DFT results

According to PBEsol, the (100) surface of Pd6CuAl2 [Fmmm] (8.0 Å film) has a DOS within ~0.2 eV of EF of 0.331 states/eV per atom.
According to HSE06, a neutral Bi interstitial in FeBi2F8 [C2/m] (33-atom cell) (remark: doubtful) has a calculated largest Eg near the Fermi energy of 1.146 eV.
At the LDA level, the (110) surface of AgAsO3 [C2/m] (16.3 Å film) shows a surface energy σ of 0.94 J m-2.
At the r2SCAN level, Mg3CuAl3Ge2 [P31m] shows a DOS within ~0.4 eV of EF of 0.236 states/eV per atom.
At the HSE06 level, the Zn_Al defect in Al6Ge5 [R-3c, #167] (1/24 substitution) (remark: doubtful: it includes the strain energy of another functional's geometry) shows a substitution energy of 0.63 eV.
According to r2SCAN, the (0 1 0) ordered NaCl0.8Br0.2 surface [C2/m, #12] (4.0 Å thick film) has a surface energy σ of 0.33 J m-2.
At the TASK level, the V_O[0] defect (site 1 of 2) in TaFeMg2O6 [R3, #146] (40-atom host supercell) (remark: not the ground state) shows a total magnetic moment per cell of 18 Bohr magnetons and a maximum atom-resolved spin moment of 4.148 Bohr magnetons.
At the HSE06 level, P substituting for N (next to 4 Ti and 2 W) in Ti2W2N3 [I4/mmm] (1 in 15) shows a substitution energy of 4.28 eV.
At the PBEsol level, GaY3Si3 [Imm2, #44] shows a ΔHf of -0.83 eV/atom.
According to HSE12, the (1 1 1) Rh6Hf2C surface [Fm-3m, #225] (18.3 Å thick film) has a calculated energy gap of 0.00 eV.
At the r2SCAN level, the Rh_Ir defect in Co3Ir3W2 [P-6m2, #187] (dopant: Rh, 11.1%) shows a DOS within ~0.4 eV of EF of 0.548 states/eV per atom, a spin polarization around the Fermi energy of -5.27 %, a total magnetic moment per cell of 9.904 Bohr magnetons and a maximum atom-resolved spin moment of 1.318 Bohr magnetons.
According to HSEsol, the (1 1 0) Al2Ru3Mo surface [P4/mmm, #123] (4.2 Å thick film) has a vacuum work function of 4.89 eV.